Calculations on Sn₂AsBr (space group Amm2, #38) (at a pressure of 2 GPa) with rVV10 yield a mean Fermi velocity ⟨v_F⟩ of 4.319 10⁵ m/s.
Calculations on Cu3Au-type NaPb₃ with PBEsol (remark: doubtful) yield a mean Fermi velocity ⟨v_F⟩ of 5.992 10⁵ m/s.
With PBEsol, we obtain for TiS₂ (space group P-3m1, #164) (+1.5% (0001) biaxial strain) a mean Fermi velocity ⟨v_F⟩ of 3.146 10⁵ m/s.
Calculations on Mg₂CeLa (space group Fm-3m, #225) (-1% (001) biaxial strain) with PBEsol yield a mean Fermi velocity ⟨v_F⟩ of 1.137 10⁵ m/s, a largest single-site spin moment (m_max) of 0.780 Bohr magnetons, an E_strained − E_unstrained of 0.718 meV/atom and a mean in-plane stress (negative in compression) of -0.370 GPa.
Calculations on SiSn (space group P-3m1) with PW91 (remark: doubtful) yield a mean Fermi velocity ⟨v_F⟩ of 4.157 10⁵ m/s.
With PBE, we obtain for IrAg₃ (space group Pmm2, #25) (remark: doubtful) a mean Fermi velocity ⟨v_F⟩ of 4.160 10⁵ m/s.
With rev-vdW-DF2, we obtain for AuTlAsCl (space group P3m1) (at 2 GPa) (remark: doubtful) a mean Fermi velocity ⟨v_F⟩ of 3.187 10⁵ m/s.
With LDA, we obtain for HfN (space group F-43m) (remark: doubtful) a mean Fermi velocity ⟨v_F⟩ of 7.399 10⁵ m/s.
With PBE, we obtain for AlP2 (space group P6/mmm) a mean Fermi velocity ⟨v_F⟩ of 11.30 10⁵ m/s, a ħω_p (directional average) of 10.57 eV, a Drude ħω_p (ab-plane component) of 11.60 eV, a bare c-axis plasma frequency ω_p,c of 8.110 eV, a ρ_0λ averaged over transport directions of 5.771 10⁻¹⁶ Ω m² and a bulk resistivity × MFP, basal plane of 4.950 10⁻¹⁶ Ω m².
Calculations on hcp Zn with LDA (remark: doubtful) yield a mean Fermi velocity ⟨v_F⟩ of 15.15 10⁵ m/s.
Calculations on RuNiSi₂ (space group P4/mmm, #123) with PBEsol (remark: doubtful) yield a mean Fermi velocity ⟨v_F⟩ of 4.836 10⁵ m/s.
With BLYP+U, we obtain for cubic ReO₃ (space group Pm-3m, #221) a mean Fermi velocity ⟨v_F⟩ of 7.966 10⁵ m/s.